Sc substituting for Al at the 180° domain wall on (10-10) in wurtzite AlN, zigzag IDB* wall, defect charge q = 0, A_wall = 93 Å² per defect by r2SCAN+rVV10 → shortest Sc bond length at the most stable site at the domain wall 2.02 Å, Bader charge on Sc at the lowest-energy domain-wall site 1.88 e, shortest Sc bond length in the preferred domain 2.03 Å, Bader partial charge of the scandium atom in its preferred domain 1.88 e